At the HSE level, Ni_Si in beta-SiC (3C polytype, charge +1, spin 1/2, about C3v symmetry, nucleus: C with 3 Si at 1.88 Å and 1 Ni at 1.93 Å, 1.93 Å from the atom with the most spin) shows an isotropic ¹³C hyperfine coupling constant of 66.3 MHz, a dipolar ¹³C hyperfine coupling constant T (A∥ = a_iso + 2T) of 28.0 MHz, a local spin population from Voronoi analysis of 0.279 electrons, a local s-channel spin population (PAW-sphere projection) of 0.014 electrons and a p-orbital spin population in the atom's PAW sphere of 0.146 electrons.